DFT results

With r2SCAN+rVV10, we obtain for a gain peak (mostly the Si-H stretch of SiH2 bonded to C and Ge) in the infrared difference spectrum (after less before, reacting groups only, field normal to the surface, 20 cm-1 line width) of the step SiH3CH3(g) → SiH2CH3* + H* (at the two atoms of one dimer (bare Ge and bare Ge)) on otherwise H-terminated Si(001)-2×1 (2.4 nm² surface cell) (remark: the product may have lower forms) a harmonic wavenumber of 2196 cm-1.

Calculations on a pair made of O-site C and an interstitial Li atom in alpha-quartz O2Si in P3_221, No. 154 (charge 0, C1 symmetry, local vibrational mode: the 2nd highest of 2 found about its light atoms, in a phonon gap) with DFT-r2SCAN (remark: its lab check passed, but had no case like this; further local modes may be missing; may lie within the host's longitudinal optical band) yield a harmonic wavenumber of 898 cm-1.